DFT results

formula, system, method, remark, energy of the activated complex relative to the reactant in the gas phase [eV]
reaction MoCp(CO)2(NO)* → MoCp(CO)2* + NO* on Mo(321) precovered with 1.8 (Cp) per nm², 1.67 nm² surface supercell, rev-vdW-DF2, this method missed its lab check on clean surfaces' barriers; the saddle has no imaginary mode on a rigid slab, -4.60